[r2SCAN] cubic Rb2SiF6 in Fm-3m, -0.5% uniaxial strain along [001]: CBM effective mass = 0.54 m_0
[PBE] monoclinic GaInN3Sc in C2/c: CBM effective mass = 0.18 m_0
[PBE] tetragonal Ba2O6TiZr in P4/mmm, +2.25% shear strain between [001] and [100]: CBM effective mass = 0.57 m_0
[LAK] InAlO3 in P63/mmc, +1.5% biaxial strain in the (0001) plane, other dimensions held: CBM effective mass = 0.29 m_0
[PBE] MgPbZnS3 in P3m1: CBM effective mass = 0.28 m_0
[PBE] 3R-molybdenum disulfide in R3m, +1% biaxial strain in the (0001) plane (remark: doubtful): CBM effective mass = 0.67 m_0 [measured: MoS2 (P63/mmc): electron mass 0.85 m_e (approximate, electron-doped surface layer, density of order 1e13 cm-2, ARPES)]
[PBE] trigonal Ga2InN3 in P-3m1 (remark: doubtful: the gap is so narrow that the bands may be inverted): CBM effective mass = 0.21 m_0
[LDA] cubic potassium hexabromoselenate in Fm-3m, -1% uniaxial strain along [110] (remark: doubtful): CBM effective mass = 0.26 m_0
[GFN1-xTB (tight binding)] MoSSe in P63mc (remark: doubtful: it relaxed to a cell whose proportions differ from the given one's by over 8%): CBM effective mass = 0.87 m_0
[r2SCAN] orthorhombic BaCaO6Zr2 in Pmm2: CBM effective mass = 0.68 m_0
[PBEsol] monoclinic AlGaInN3 in C2/m (remark: doubtful): CBM effective mass = 0.30 m_0
[PBE] orthorhombic CKO2 in Pbam: CBM effective mass = 1.47 m_0
[r2SCAN] orthorhombic As2B3GaN2 in Pmm2: CBM effective mass = 0.50 m_0
[PBE] Na2PtO3 in Fddd, -3% biaxial strain in the (001) plane (remark: doubtful): CBM effective mass = 1.75 m_0
[LAK] Sc2AlN3 in Imm2 (remark: doubtful): CBM effective mass = 1.02 m_0
[PBE] hexagonal tin dioxide in P6222: CBM effective mass = 0.36 m_0 [measured: SnO2 (P42/mnm): electron mass 0.3 m_e (density-of-states)]
[PBEsol] monoclinic La2LiNaO12Sn4 in Pm: CBM effective mass = 0.44 m_0
[PBE] CuPt-ordered GaAlAs2 in R3m, +0.75% uniaxial strain along [0001]: CBM effective mass = 0.05 m_0
[r2SCAN] Zn4S3Te in Cm, -2% biaxial strain in the (001) plane: CBM effective mass = 0.20 m_0
[LAK] trigonal Cd4SSe5Zn2 in P3m1, -0.5% biaxial strain in the (0001) plane: CBM effective mass = 0.14 m_0
[PBEsol] CdSrNF in R3m: CBM effective mass = 0.27 m_0
[GLLB-SC] rhombohedral CdPbSe2 in R3m: CBM effective mass = 0.30 m_0
[r2SCAN] trigonal Ga5N6Y in P-3m1: CBM effective mass = 0.28 m_0
[PBE] orthorhombic Mg7S3Se2Te2 in Imm2: CBM effective mass = 0.22 m_0